Calculated properties

When a Cl atom (in Cl2HHfO; bonded to Hf) of the adsorbed product of the step O-HfCl3* + H2O → O-HfCl2(OH)* + HCl (earlier: HfCl4 binds at O-H and loses Cl as HCl) on hydroxylated monoclinic HfO2 (-111) facet with 2.3 terminal OH and 2.3 μ-OH groups per nm² (θ = 0.76 nm⁻²) is calculated with r2SCAN on r2SCAN+rVV10 geometries (remark: the product may have lower forms), the Bader charge on Cl in the ground state is -0.65 e, the Bader charge on core-ionised Cl, counting the hole's positive charge is 0.10 e and the number of electrons gained by the adsorbate on core-hole formation from Bader analysis, which overestimates the charge transfer is 0.23.
When a Cl atom (in Cl3OW; bonded to W, and to 2 Ru of the surface) of reacted WOCl4 (split into Cl3OW (on Ru) and Cl (on Ru)) on pristine Ru(0001) (θ = 0.99 nm⁻²) is calculated with r2SCAN on r2SCAN+rVV10 geometries (remark: other products may be lower), the Bader charge on Cl in the ground state is -0.51 e, the Bader charge on core-ionised Cl, counting the hole's positive charge is -0.04 e and the number of electrons gained by the adsorbate on core-hole formation from Bader analysis, which overestimates the charge transfer is 0.66.
We ran r2SCAN on r2SCAN+rVV10 geometries on a Cl atom (bonded to Si) of intact adsorbed SiH2Cl2 on pristine Mo(110) (θ = 0.89 nm⁻²) (remark: at best metastable, as a reacted form is lower) and found that its Bader charge on Cl in the ground state is -0.75 e, its Bader charge on core-ionised Cl, counting the hole's positive charge is -0.06 e and its number of electrons gained by the adsorbate on core-hole formation from Bader analysis, which overestimates the charge transfer is 0.64.
We ran r2SCAN on r2SCAN+rVV10 geometries on a Cl atom (in Cl2HMoO2; bonded to Mo; accepting an H bond from O; one of 2 alike) of reacted MoO2Cl2 (split into Cl2MoO (on Ge and H) and O (on Ge and Si)) on (OH + H)/Si0.5Ge0.5(100) (Si–OH and Ge–H on each dimer, alternate sides of the row) (θ = 0.82 nm⁻²) (remark: one random arrangement of the alloy; other products may be lower) and found that its Bader charge on Cl in the ground state is -0.59 e, its Bader charge on core-ionised Cl, counting the hole's positive charge is 0.05 e, its number of electrons gained by the adsorbate on core-hole formation from Bader analysis, which overestimates the charge transfer is 0.33 and its CLS_max − CLS_min for Cl 2p3/2 over like atoms (initial state) is 0.06 eV.
When a surface Cl atom (bonded to Si; 0.4 Å below the surface's top heavy atom; one of 4 alike) of α-cristobalite SiO2(101) surface with 4.9 Cl atoms per nm² is calculated with r2SCAN on r2SCAN+rVV10 geometries, the Bader charge on Cl in the ground state is -0.75 e and the Bader charge on core-ionised Cl, counting the hole's positive charge is 0.04 e.
When a Cl atom (in BCl2; bonded to B; accepting an H bond from O; one of 2 alike) of the adsorbed product of the step O-H* + BCl3 → O-BCl2* + HCl on hydroxylated α-Al2O3(0001), with 15.3 bridging OH per nm² (coverage 0.73 per nm²) is calculated with r2SCAN on r2SCAN+rVV10 geometries (remark: the product may have lower forms), the Bader charge on Cl in the ground state is -0.71 e, the Bader charge on core-ionised Cl, counting the hole's positive charge is 0.04 e, the number of electrons gained by the adsorbate on core-hole formation from Bader analysis, which overestimates the charge transfer is 0.17 and the CLS_max − CLS_min for Cl 2p3/2 over like atoms (initial state) is 0.08 eV.
When a Cl atom (bonded to Ta; Cl-Ta 2.25 Å) of intact adsorbed TaCl5 on H-covered Si(100)-p(2×1) with all dimers doubly occupied (one H per dimer Si) (θ = 0.85 nm⁻²) is calculated with r2SCAN on r2SCAN+rVV10 geometries, the Bader charge on Cl in the ground state is -0.47 e, the Bader charge on core-ionised Cl, counting the hole's positive charge is 0.13 e and the number of electrons gained by the adsorbate on core-hole formation from Bader analysis, which overestimates the charge transfer is 0.20.
We ran r2SCAN on r2SCAN+rVV10 geometries on a Cl atom (in Cl3Si; bonded to Si; one of 2 alike) of reacted SiCl4 (split into Cl3Si (on O and Zn) and Cl (on Ga)) on bare, unpassivated amorphous InGaZnO4 (θ = 0.86 nm⁻²) (remark: one small patch, and a learned potential made the glass; other products may be lower) and found that its Bader charge on Cl in the ground state is -0.72 e, its Bader charge on core-ionised Cl, counting the hole's positive charge is 0.04 e, its number of electrons gained by the adsorbate on core-hole formation from Bader analysis, which overestimates the charge transfer is 0.13 and its CLS_max − CLS_min for Cl 2p3/2 over like atoms (initial state) is 0.07 eV.
We ran r2SCAN on r2SCAN+rVV10 geometries on a Cl atom (in Cl2MoO2; bonded to Mo) of reacted MoO2Cl2 (split into Cl2MoO (on Al and Ru) and O (on Al and Ru)) on bare RuAl(110) (coverage 1.00 per nm²) (remark: other products may be lower) and found that its Bader charge on Cl in the ground state is -0.53 e, its Bader charge on core-ionised Cl, counting the hole's positive charge is 0.03 e and its number of electrons gained by the adsorbate on core-hole formation from Bader analysis, which overestimates the charge transfer is 0.76.
We ran r2SCAN on r2SCAN+rVV10 geometries on a Cl atom (in Cl3OW; bonded to W) of reacted WOCl4 (split into Cl3OW (on Ir) and Cl (on Ir)) on pristine Ir(111) (θ = 0.98 nm⁻²) (remark: other products may be lower) and found that its Bader charge on Cl in the ground state is -0.51 e.
We ran r2SCAN on r2SCAN+rVV10 geometries on a Cl atom (bonded to Si of the surface; one of 3 alike) of reacted InCl3 (split into In (on Ni) and 3 × Cl (on Si)) on bare NiSi(010), in the setting Pnma, whose b is the shortest axis (coverage 0.89 per nm²) (remark: the thin slab distorts; the surface is metastable, as it has a lower form; other products may be lower) and found that its Bader charge on Cl in the ground state is -0.75 e, its Bader charge on core-ionised Cl, counting the hole's positive charge is -0.10 e, its number of electrons gained by the adsorbate on core-hole formation from Bader analysis, which overestimates the charge transfer is 0.48 and its CLS_max − CLS_min for Cl 2p3/2 over like atoms (initial state) is 0.37 eV.